First-principles data

| Formula | Space group | Case | Method | Remark | Result |
|---|---|---|---|---|---|
| monoclinic FeCo3Pt3 | Cm | on the lattice of FeCo3Ni3 | HISS | - | calculated VBM–CBM gap 0.00 eV |
| triclinic La4Pd3Rh | P-1 | P1 order with 50% unlike pairs | mBEEF | doubtful: it includes the strain energy of another functional's geometry | heat of formation -0.91 eV per atom |
| trigonal HfReS2Se2 | P-3m1 | - | rVV10 | - | heat of formation -0.80 eV per atom |
| orthorhombic Rh2PbAs | Pmc21 | on the lattice of Rh2GeAs | HSE06 | - | density of states within about 0.2 eV of the Fermi energy 0.138 states/eV per atom |
| IrNi3Cu3 | I4mm | - | MACE-MPA-0 (machine-learned potential) | - | heat of formation 0.09 eV per atom |
| rhombohedral Ba2Rh2Zn | R-3m | - | PBEsol | - | unit-cell parameter a 4.427 Å; density ρ 5.667 g/cm3; shortest Rh nearest-neighbour distance 2.589 Å |
| orthorhombic Pd4Ag5 | Immm | +3% biaxial strain in the (100) plane, other dimensions held | r2SCAN | - | calculated VBM–CBM gap 0.00 eV |
| trigonal Nb2TiGeC4 | P3m1 | - | PBEsol | - | C33 180.2 GPa; C44 61.99 GPa; Poisson's ratio from the Hill-averaged bulk and shear moduli 0.381; polycrystalline longitudinal sound velocity 6.591 km s⁻¹; transverse acoustic velocity v_T in polycrystalline form 2.888 km s⁻¹; Debye temperature Θ_D from the average sound velocity 411.4 K |
| monoclinic FeNb2S6 | Cc | - | PET-OMat-S (machine-learned potential) | doubtful: it includes the strain energy of another functional's geometry | total energy minus that of the Cm configuration in which 67% of pairs are unlike 8.560 meV/atom |
| monoclinic MnPtSe3S | Pm | spins 120° spiral | LDA | - | net spin moment 0.00 μ_B/atom |
| Nb4Cu3Rh | Pmmm | on the lattice of Nb4Ir3Rh | LDA | - | density of states within about 0.2 eV of the Fermi energy 0.876 states/eV per atom |
| LiLa2FeO6 | R-3 | +0.75% uniaxial strain along [0001] | PBEsol | not the ground state; doubtful | harmonic average of the effective mass of holes over crystal directions 1.261 m_0 |
| rhombohedral FeTlO3 | R-3 | +1.5% shear strain between [1-100] and [11-20] | LDA | - | maximum site-projected spin moment 1.947 μ_B |
| Mn2SnSe4 | I-42m | on the lattice of Mn2GeSe4 | PBEsol+DMFT | - | largest local d moment surviving at long times in the paramagnet 4.682 μ_B; largest unscreened (instantaneous) d-shell local moment 4.716 μ_B |
| InGaSe2 | P3m1 | - | HSEsol | - | calculated minimum direct band gap 1.224 eV; harmonic average of the effective mass of holes over crystal directions 0.286 m_0 |
| trigonal HfSnSe2Te2 | P3m1 | on the lattice of HfTiSe2Te2 | r2SCAN+D3(BJ) | - | density of states within about 0.4 eV of the Fermi energy 0.270 states/eV per atom |
| triclinic Hf3PtSe8 | P1 | -3% biaxial strain in the (001) plane, other dimensions held | TM | - | calculated VBM–CBM gap 0.28 eV |
| RbNa2Au3BiAs | R3m | - | PBEsol | - | heat of formation -0.35 eV per atom |
| orthorhombic Ga3Al3N5P | Pmm2 | -1.5% uniaxial strain along [010], other dimensions held | r2SCAN | - | nearest-neighbor distance averaged over all atoms 1.954 Å; shortest Ga nearest-neighbour distance 1.958 Å; longest Ga bond length in the first coordination shell 1.975 Å |
| trigonal Nb4Ta3Mo2 | P-3m1 | - | PBEsol | - | softest optical mode frequency at q = 0 (negative if unstable) 83.65 1/cm |
| C8H14O4 | P1 | -1% biaxial strain in the (010) plane | rVV10 | - | longest C bond length in the first coordination shell 1.541 Å |
| monoclinic W4Ru5Ag | C2/m | on the lattice of Nb4Ru5Ag | r2SCAN | - | density of states within about 0.2 eV of the Fermi energy 0.741 states/eV per atom |
| orthorhombic Ni3Pd3Ga2 | Pmmm | - | r2SCAN | - | calculated VBM–CBM gap 0.00 eV |
| InSnSb | Cm | - | PET-MAD-S 1.6 (machine-learned potential) | - | B_0 43 GPa |
| tetragonal La2Rh4FeBi3 | P-4m2 | - | MACE-MPA-0 (machine-learned potential) | not the ground state | C44 23.72 GPa; Poisson's ratio from the Hill-averaged bulk and shear moduli 0.405; polycrystalline longitudinal sound velocity 3.475 km s⁻¹; transverse acoustic velocity v_T in polycrystalline form 1.389 km s⁻¹; Debye temperature Θ_D from the average sound velocity 166.3 K |
| rhombohedral ordered In0.5Ga2.5BAs4 | R3m | - | PET-OMat-S (machine-learned potential) | - | softest optical mode frequency at q = 0 (negative if unstable) 29.26 1/cm |
| monoclinic Cu2InSeS2 | Cc | - | mBEEF | - | calculated VBM–CBM gap 0.00 eV |
| orthorhombic Mg4Sn3S7 | Imm2 | - | AM05 | - | calculated minimum direct band gap 0.713 eV |
| tetragonal Ba2CoLiN | P4/mmm | on the lattice of Ba2CoAgN | PET-OMat-S (machine-learned potential) | - | Voigt–Reuss–Hill shear modulus 18.02 GPa; Hill-averaged Young's modulus 48.13 GPa; C11 85.01 GPa; C12 15.02 GPa; C13 16.16 GPa; C33 206.9 GPa |
| Mg3MoN3 | Cmcm | +0.8% biaxial strain in the (001) plane | HSE06 | - | calculated VBM–CBM gap 0.00 eV |
| orthorhombic Pt5Si3 | Pbam | - | r2SCAN | - | heat of formation -0.55 eV per atom |
| orthorhombic Nb5Pb | Cmmm | - | r2SCAN | - | unit-cell parameter a 4.678 Å; unit cell dimension b 13.84 Å; lattice constant c 3.498 Å; density ρ 9.851 g/cm3; nearest-neighbor distance averaged over all atoms 2.845 Å; shortest Pb nearest-neighbour distance 2.920 Å |